First-principles data

tungsten carbide [P-6m2], F trapped at a vacancy of W, F next to 2 W and 6 C / r2SCAN meta-GGA / vibrational energy ħω of F in the fixed host (lowest of three modes) 46 meV / vibrational energy ħω of F in the fixed host (middle of three modes) 56 meV / vibrational energy ħω of F in the fixed host (highest of three modes) 78 meV